Simulation summary

Calculations on holes in In2AlF9 (P321) with HSE06+SOC yield a 300 K Seebeck coefficient when doped to 1e+18 carriers per cubic centimeter of 805 μV/K, a 300 K Seebeck coefficient when doped to 1e+19 carriers per cubic centimeter of 607 μV/K, a 300 K Seebeck coefficient when doped to 1e+20 carriers per cubic centimeter of 409 μV/K and a 300 K Seebeck coefficient when doped to 1e+21 carriers per cubic centimeter of 210 μV/K.

Calculations on Tb2Ni2Al (Immm) with r²SCAN yield an ω_p of 3.9 eV, a root-mean-square Fermi velocity of 0.44 ×10⁶ m/s, a density of states at the Fermi level for both spins of 0.56 per eV per atom, an electron–phonon coupling constant λ of 0.38, an electron-phonon coupling parameter for transport of 0.39 and a median phonon energy weighted by α_tr²F(ω)/ω of 14 meV.

With r²SCAN, we obtain for the Ti(2p) photoemission peak of Ti7TaC8 (Fm-3m) (reference: titanium, in space group 194) an electron binding energy with the Fermi level taken as zero of 454.50 eV, a ΔBE of 0.70 eV, an initial-state shift of 0.16 eV and a core-hole screening contribution to the binding energy shift of 0.54 eV.

Calculations on conduction-band electrons in HfRuIrAl (F-43m) with HSE06+SOC yield a peak thermoelectric power factor per relaxation time at 300 K of 45 ×10¹⁰ W/(m K² s), a peak thermoelectric power factor per relaxation time at 600 K of 86 ×10¹⁰ W/(m K² s) and a peak thermoelectric power factor per relaxation time at 900 K of 120 ×10¹⁰ W/(m K² s).